yttrium scandium oxide YSc<sub>3</sub>O<sub>6</sub> [P2<sub>1</sub>/m], (10-1) slab by r2SCAN+rVV10 → surface energy 1.73 J/m2
Hg<sub>8</sub>Bi intermetallic [P-1], (010) slab by r2SCAN+rVV10 → surface energy 0.53 J/m2
Mn<sub>6</sub>RuRh intermetallic [P4/mmm], (101) slab by DFT-r2SCAN → surface energy 2.11 J/m2
ScTi9N9 [P-1], (103) surface by DFT-r2SCAN → surface energy 1.55 J/m2
Rb<sub>6</sub>Si<sub>10</sub>O<sub>23</sub> [Amm2], (011) slab by DFT-r2SCAN → surface energy 1.10 J/m2
CsMoO<sub>2</sub>F<sub>3</sub> [Imma], (001) slab by DFT-r2SCAN → surface energy 0.15 J/m2
silver magnesium indium selenide AgMg<sub>2</sub>InSe<sub>4</sub> [Cm], (001) slab by r2SCAN+rVV10 → surface energy 0.53 J/m2
Cd5TeSe4 [P3m1], (10-10) surface by r2SCAN+rVV10 → surface energy 0.39 J/m2